| Crystal | Symmetry | System | Functional | Remark | me* [mₑ] |
|---|---|---|---|---|---|
| monoclinic ZrSnSSe3 | Pm | - | DFT (LDA) | - | 0.77 |
| monoclinic WMo4S4Se6 | Cm | - | HSE12 | - | 0.60 |
| rhombohedral Mg2SeI2 | R-3m | sheet, 3 layers | r²SCAN+D3(BJ) | - | 0.32 |
| orthorhombic BiInS3 | Pnma | - | r²SCAN+SOC | - | 0.57 |
| WMoSe2Te2 | Cm | sheet, 2 layers | optB88-vdW | - | 0.52 |
| orthorhombic MgTa2Se3S | Pmn21 | - | DFT (r2SCAN) | - | 0.59 |
| KLiNb2O6 | R3 | - | DFT (PBEsol) | - | 0.98 |
| rhombohedral YBi3C6N12 | R3 | - | DFT (PBEsol) | - | 0.81 |
| orthorhombic CdZn4S2Se3 | Imm2 | - | r²SCAN+D3(BJ)-ATM | - | 0.14 |
| triclinic Sn3Se2S4 | P-1 | - | DFT (LDA) | doubtful | 0.37 |
| orthorhombic Rb2Li2ZnCdSe4 | C222 | - | SCAN+rVV10 | - | 0.21 |
| KNaCa2Br6 | R3 | - | mTASK | doubtful | 2.13 |
| monoclinic SnTeS4 | C2/m | sheet, 3 layers | SG4 | - | 0.40 |
| monoclinic Sr2Ca2MgCdP4 | Cm | - | DFT (PBEsol) | - | 0.35 |
| Mg2TiSiN4 | Pmn21 | - | AM05 | - | 1.27 |
| tetragonal GaAl4N5 | I-4 | - | DFT (PBEsol) | doubtful | 0.37 |